Calculations on a neutral calcium vacancy defect (VCa) (site 2 of 3) in Ca₅As₄P₄ (space group C2/m, monoclinic) (26 atoms/cell) with r2SCAN (remark: doubtful) yield a calculated gap between filled and empty levels of 0.173 eV. Calculations on TiPt(100) surface (space group Pnma, orthorhombic) (film thickness 10.1 Å) with PBEsol yield a density of states within about 0.2 eV of the Fermi level of 1.068 states/eV per atom. Calculations on a (001) film of LiYbO2 (about 7 Å thick, with Fe for the outermost Yb) with PBEsol yield a largest spin moment on one atom of 3.392 μB. Calculations on a substitutional bismuth impurity at the sulfur site (BiS) (site 3 of 3) in CdS (space group R3m, rhombohedral) (1 in every 12 substituted) with r2SCAN+D3(BJ)-ATM (remark: doubtful: the moment doesn't fit the electron count, so bands are partly filled on this k-mesh) yield a net spin moment of the cell of 0.778 μB and a largest spin moment on one atom of 0.246 μB.